[r2SCAN meta-GGA] Ba-Zn-Ga compound Ba2ZnGa (No. 11), (10-1) slab: electron work function = 1.8 eV
[r2SCAN+rVV10] yttrium scandium oxide YSc2O4 (No. 63), (130) slab: electron work function = 2.7 eV
[r2SCAN+rVV10] bismuth indium telluride BiIn2Te3 (No. 71), (001) slab: electron work function = 4.5 eV
[r2SCAN meta-GGA] thorium iridium silicide ThIr2Si2 (No. 129), (102) slab: electron work function = 4.5 eV